Calculated properties

IrSbS [Pbca], Cl on S's site; r²SCAN with HSE06 band edges (remark: further charges may be stable); (0/1+) thermodynamic transition level above the valence band edge: 1.92 eV; (0/1+) thermodynamic transition level below the conduction band edge: 0.17 eV